Computed values

pseudolyonsite (Cu3V2O8) by r2SCAN+U => magnetic moment per atom 0.0 μ_B/atom
HgTe4 in P3121, temperature: 300, bands: hse06, carriers: electrons, doping: 19 by strained cells' levels (r2SCAN, without spin-orbit coupling) => conduction-band deformation potential 1.2 eV
KGa2Al3SnP6 in P3m1, temperature: 300 by Boltzmann equation in PET-MAD, on a structure that the potential relaxed and DFT didn't => fractional contribution of the wave-like channel to κph at T = 300 K from the BTE using a machine-learning potential (MLP) 0.76 %, proportion of heat-carrying phonon scattering due to 4-phonon interactions at 300 K (Peierls-Boltzmann equation, machine-learning force field) 8.8 %, thermal-conductivity-weighted median phonon mean free path at 300 K from the BTE with a machine-learning interatomic potential 45.0 nm, lattice thermal conductivity along the a axis at 300 K from the Boltzmann transport equation with a machine learning interatomic potential 19.65 W/mK, lattice contribution to the thermal conductivity along b at 300 K (Boltzmann transport, ML interatomic potential) 19.65 W/mK, κL along c at 300 K (MLIP-BTE) 2.75 W/mK
KTlZnSiTe4 in I222, temperature: 300 by Boltzmann equation in PET-MAD, on a structure that the potential relaxed and DFT didn't => fractional contribution of the wave-like channel to κph at T = 300 K from the BTE using a machine-learning potential (MLP) 23.22 %, proportion of heat-carrying phonon scattering due to 4-phonon interactions at 300 K (Peierls-Boltzmann equation, machine-learning force field) 29.4 %, thermal-conductivity-weighted median phonon mean free path at 300 K from the BTE with a machine-learning interatomic potential 2.8 nm, lattice thermal conductivity along the a axis at 300 K from the Boltzmann transport equation with a machine learning interatomic potential 0.21 W/mK, lattice contribution to the thermal conductivity along b at 300 K (Boltzmann transport, ML interatomic potential) 0.23 W/mK, κL along c at 300 K (MLIP-BTE) 0.73 W/mK
YWB4 in Pbam, temperature: 300, mass of: B, mass: 24.0 by Boltzmann equation in r2SCAN, with B's mass set to 24 => directionally averaged κL at 300 K from the r2SCAN phonon BTE with one element's mass altered 25.52 W/mK, phonon thermal conductivity κph in the highest-κ direction at 300 K, from the Boltzmann equation with r2SCAN and a modified mass for one element 30.52 W/mK, r2SCAN BTE phonon thermal conductivity κph in the direction of poorest heat conduction at 300 K, with one element assigned a different mass 21.56 W/mK, lattice thermal conductivity anisotropy κ_max/κ_min at 300 K with one element's mass changed (BTE, r2SCAN) 1.42, direction-averaged κL at 300 K without isotope scattering (r2SCAN phonon BTE, modified atomic mass for one element) 26.82 W/mK, r²SCAN BTE mode-averaged phonon linewidth normalized by frequency at 300 K with mass substitution on one element 0.37 %
CsTl3Sn4S6 in P2_1 by r2SCAN+rVV10 => shear modulus 7 GPa, Young's modulus E 18 GPa
Zr6Ti2Re in R-3, (10-10)-oriented surface by r2SCAN => surface formation energy 1.8 J m-2
Cs4FeRuO6 in Amm2 by r2SCAN+U (remark: the magnetic order is undecided) => magnetic moment per atom 0.3 μ_B/atom
Mg3Ti2AlB12 in P6mm by r2SCAN => bulk modulus B 189 GPa
GeSi7C8 in P-4m2, (001)-oriented surface by r2SCAN (remark: may be polar) => surface formation energy 3.2 J m-2
LuMn3B2 in P6/mmm, (20-21) surface by r2SCAN => work function φ 3.9 eV
TiNb6Al in R-3m by PBEsol => ρ 7.67 g/cc, energy relative to the most stable decomposition products 53 meV per atom, density of states at the Fermi energy 1.23 per eV per atom
Ag2BeSiS4 in I-4 by r2SCAN => phonon thermal conductivity κph in the direction where it is highest, from the Boltzmann equation with r2SCAN at 300 K 1.48 W/mK
LaLu3Te6 in C2/m by HSE06 => calculated band gap Eg 1.4 eV
Cu2SCl in Pmn2_1 by r2SCAN, for the best-conducting or the mean polarisation => lowest plasmon energy (best-conducting or mean polarization) 1.80 eV
TaOBr3 in I4/mmm by r2SCAN (remark: without LO-TO splitting) => highest phonon wavenumber at q = 0 (without LO–TO splitting) 897 1/cm
AgGaSi2As4 in I-4 by r2SCAN => ρ 4.96 g/cc, energy relative to the most stable decomposition products 52 meV per atom, cohesive energy 3.45 eV atom⁻¹
Mg4Zr12C3N13 in R-3m by r2SCAN => ρ 6.15 g/cc, energy relative to the most stable decomposition products 1 meV per atom, cohesive energy 6.65 eV atom⁻¹, density of states at the Fermi energy 0.14 per eV per atom
BaLa2O4 in Pnma by SCAN => magnetic moment per atom 0.0 μ_B/atom
Sr6Mg23Zn in Fm-3m by r2SCAN => bulk modulus B 31 GPa
Cu2O3 in Fdd2, (111)-oriented surface by r2SCAN => surface formation energy 0.9 J m-2
MgAl2SnS5 in P-3m1 by r2SCAN+rVV10 => magnetic moment per atom 0.0 μ_B/atom
KLiLu2O4 in R3m, compare: mixture by PBEsol => volume V from the PBE functional revised for solids (PBEsol) 13.71 Å^3/atom, PBEsol formation enthalpy ΔHf at 0 K -2.864 eV atom⁻¹
AlSiAsO5 in C2/c by r2SCAN => heat of formation -2.5 eV atom⁻¹